Q: What does PBE+D3(BJ) give for H2CdO2 (P-3m1, trigonal) (remark: doubtful)?
A: The shortest distance from O to its first shell of neighbours is 0.969 Å and the longest distance from O to its first shell of neighbours is 0.969 Å.